[r2SCAN, without spin-orbit coupling, over all directions] CaB2C2 (I4/mcm): effective mass of electrons = 0.60 m_0
[r2SCAN, without spin-orbit coupling, over all directions] HfTeO5 (C2/c): effective mass of electrons = 0.57 m_0